Crystal & System & Theory & Remark & Initial-state oxygen 1s core-electron binding energy minus its mean value in the film without defects [eV] & Change in the atom's initial-state O 1s binding energy on introducing the defect [eV] \\
\hline
a-InGaZnO$_{4}$ model prepared by cooling at 3 K/ps & O atom (bonded to 2 In, 1 Ga and 1 Zn; 3.19 Å from the defect) at interstitial H (charge -1; as a hydroxyl; nearest metals In at 2.3 Å, Ga at 2.5 Å, In at 2.5 Å, Ga at 2.8 Å and Zn at 3.0 Å) & r2SCAN & not checked against measurements; a learned potential made the glass; metals trap two of the electrons, and in HSE06 such forms are almost never as stable as charge +1; without the cell's charged background, about 0.2 eV higher per unit of positive charge; with the core hole its sign may differ & -0.05 & 0.12 \\